Computed values

crystal; symmetry; case; method; remark; result
Zr₈B₆N₄Te; P6̄m2; -; r2SCAN; -; net moment 0.00 μB per atom
beta-Li₂TiO₃; -; -; r2SCAN; -; bulk modulus 119 GPa
KCuU2V2O12; Pc; -; DD-r²SCANH with spin-orbit coupling; -; excess of the least direct gap over the band gap by DD-r2SCANH 0.00 eV
NaCaLaWO₆; P2₁; -; r2SCAN; -; energy of formation -2.97 eV per atom
Sb₅AsTe₃; P3m1; -; r²SCAN+rVV10; -; net moment 0.00 μB per atom
La₂GaAlO₆; C2/m; -; r²SCAN+U; -; volume 11.3 Å³ per atom
AlGeTe; P3m1; -; HSE06; -; calculated least direct gap 0.77 eV
CaPd₃Se₄; Pm3̄n; (211) slab; r2SCAN; -; surface energy 0.64 J/m²
LiZr2N3; R3m; (01-18) surface; r2SCAN; -; surface energy 1.34 J/m²
BaSrGaSbO₆; F4̄3m; (100) slab, against: water; band alignment (HSE06, as a correction to r²SCAN+rVV10); "from the mean of two faces 2.4 eV apart; about 1.9 eV less on a face of like energy"; margin for making hydrogen at pH 7 by HSE06 0.84 eV
RbCrGeSe₂S₂; R3; -; r2SCAN; the magnetic order is undecided; net moment 0.43 μB per atom
SrP3; C2/m; -; r²SCAN+rVV10; -; "density 3.42 g/cm³; energy above competing phases -41 meV/atom; cohesive energy 3.94 eV/atom; states at Fermi level 0.01 per eV per atom"